Calculated properties

- AuCoF6 (P-1): HSE06 net magnetic moment μ 0.5 μB/atom
- Pt2Te3 (R-3m), Sb on the Pt site (SbPt) (next to 3 Pt and 3 Te), 1 in every 16 substituted: MACE-MPA-0 (machine-learned potential) (remark: doubtful: it includes the strain energy of another functional's geometry) substitutional energy 0.9 eV
- HfTi2GeO8 (Immm), (010) surface, 9.7 Å film: PBEsol ionisation energy 7.3 eV
- Li3Ta2NbCo3Al3 (Imm2): r2SCAN+rVV10 formation energy from the elements -0.3 eV per atom
- ordered InP0.25As0.75 (100) (Pmn2_1), 10.7-Å-thick slab: HISS computed bandgap energy 1.7 eV
- Hf2Ti3Ge4 (P21/c), (010) surface, 10.3 Å film: r2SCAN+SOC work function Φ 3.4 eV
- Fe2Ir3 (R-3m): PET-OMat-S (machine-learned potential) formation energy from the elements 0.0 eV per atom
- SrPtAl2 (R-3m): PBEsol (remark: without LO-TO splitting) highest-frequency Γ mode without LO–TO splitting 357 1/cm
- Ti3ZnC2 MAX phase, neutral Zn vacancy defect (VZn), 48-atom simulation cell, with respect to the elemental phases: r2SCAN energy of formation 1.8 eV
- NbAu2 (P6/mmm), Hf on the Nb site (HfNb), 1 in every 9 substituted: r2SCAN a-axis length 4.667 Å, c lattice constant 2.753 Å, average distance from the impurity site to the 14 nearest atoms 3.005 Å, relative change in volume per atom 0.600 %
- La2NiCuO6 (11-20) (R-3), 5.4-Å-thick slab: r2SCAN work function Φ 5.9 eV
- TiS2 (I4_1/amd), Re on the Ti site (ReTi), 1 in every 8 substituted: PBEsol+SOC (remark: doubtful: the moment doesn't fit the electron count, so bands are partly filled on this k-mesh) computed occupied-unoccupied gap 0.000 eV
- RbYTlInI6 (R3): PBEsol second-order elastic constant C33 11.92 GPa, second-order elastic constant C44 4.39 GPa, highest phonon frequency at q = 0 for the cell used in the calculation 154.1 1/cm, ΔH_mix relative to RbYIn2I6 (R3) and RbYTl2I6 (R3) -0.681 meV atom⁻¹, VRH Poisson's ratio 0.408, polycrystalline longitudinal elastic wave velocity vl 1.818 km/s
- Ti4AuC2As (P-6m2), (11-20) surface, 4.6 Å film: PBEsol work function Φ 3.9 eV
- La8SbPTe6 (C2/m): PBEsol computed bandgap energy 0.0 eV
- CdGa2Se2Te2 (C2), As substituting for Te, 1 in 10: HSE06 computed widest band gap in the vicinity of the Fermi level 1.150 eV, computed occupied-unoccupied gap 1.150 eV, net spin magnetization integrated over the cell 1 μ_B, maximum spin magnetic moment on a single atom 0.427 μ_B